* SnHgSTe (Pmn21): LDA formation energy -0.19 eV/atom
* GaGe2SbTe5 (P3m1): MACE-MPA-0 (machine-learned potential) (remark: doubtful: it includes the strain energy of another functional's geometry) formation energy -0.15 eV/atom
* Al2AsSb (R3m): PBE formation energy -0.29 eV/atom
* Ni3As (nickel arsenide) (P63/mmc): PBEsol formation energy -0.19 eV/atom
* CuIn5Se8 (copper indium selenide) (F-43m): TPSS (remark: doubtful: it includes the strain energy of another functional's geometry) formation energy -0.49 eV/atom
* BaPbW2O8 (barium lead tungsten oxide) (I-4): LDA formation energy -2.65 eV/atom
* In2ClBr (P4/mmm): PET-MAD-S 1.6 (machine-learned potential) formation energy -0.87 eV/atom
* In3PAs2 (C222): PET-MAD-S 1.6 (machine-learned potential) formation energy -0.38 eV/atom
* bismuth scandium oxide (P3m1): SevenNet-l3i5 (machine-learned potential) formation energy -2.20 eV/atom
* K3TaNb2O9 (potassium tantalum niobium oxide) (Cmmm): LDA (remark: doubtful: it includes the strain energy of another functional's geometry) formation energy -3.03 eV/atom
* AgFeMnO4 (silver iron manganese oxide) (Imma): r2SCAN (remark: not the ground state; doubtful: it includes the strain energy of another functional's geometry) formation energy -1.42 eV/atom
* Cd5STe4 (R3m): PBEsol (remark: doubtful: it includes the strain energy of another functional's geometry) formation energy -0.38 eV/atom
* Al2O2Se (I4/mmm): LDA formation energy -2.06 eV/atom
* LuInO3 (lutetium indium oxide) (R-3c): SCAN (remark: doubtful: it includes the strain energy of another functional's geometry) formation energy -2.70 eV/atom
* NaMoN3 (sodium molybdenum nitride) (Pm-3m): PBEsol (remark: doubtful: it includes the strain energy of another functional's geometry) formation energy -0.02 eV/atom
* ZrSi2C3 (P3m1): PET-MAD-S 1.6 (machine-learned potential) formation energy -0.11 eV/atom
* CsAgGe2Cl6 (P4/mmm): PBE (remark: doubtful: it includes the strain energy of another functional's geometry) formation energy -0.89 eV/atom
* intermetallic Ti5RhAl10 (P4mm): PET-OMat-S (machine-learned potential) formation energy -0.47 eV/atom
* Cd3Al2SiO8 (Cm): LDA formation energy -2.29 eV/atom
* CrSbO4 (Cmcm): r2SCAN (remark: not the ground state) formation energy -1.70 eV/atom
* In2TlAlSbAs3 (Cm): PBEsol+D3(BJ) (remark: doubtful: it includes the strain energy of another functional's geometry) formation energy -0.04 eV/atom
* intermetallic RuNiCuAl (P4mm): SevenNet-0 (machine-learned potential) (remark: doubtful: it relaxed to a cell whose proportions differ from the given one's by over 8%) formation energy -0.28 eV/atom
* Re2Se3Te (Pmn21): PBE+D3(BJ) formation energy -0.01 eV/atom
* BaPbGe2O6 (P4/mmm): PBE (remark: doubtful: it includes the strain energy of another functional's geometry) formation energy -1.65 eV/atom
* Ta5C2N3 (R-3m): PET-OMat-S (machine-learned potential) formation energy -0.83 eV/atom
* Sc2LuAlO6 (scandium lutetium aluminum oxide) (P-6m2): vdW-DF2 (remark: doubtful: it includes the strain energy of another functional's geometry) formation energy -3.61 eV/atom
* ZrTaSi4 (zirconium tantalum silicide) (Amm2): PBEsol formation energy -0.55 eV/atom
* Ga4InAs2Sb3 (R3m): PBE formation energy -0.17 eV/atom
* Fe3NiB4 (Pmn21): SevenNet-0 (machine-learned potential) formation energy -0.38 eV/atom
* intermetallic Co3Pt2Cu3 (P4mm): PBEsol formation energy -0.04 eV/atom
* Sn2HfTiO6 (I4mm): PBEsol formation energy -2.41 eV/atom
* Al3GaO6 (aluminum gallium oxide) (R3): RPBE (remark: doubtful: it includes the strain energy of another functional's geometry) formation energy -2.49 eV/atom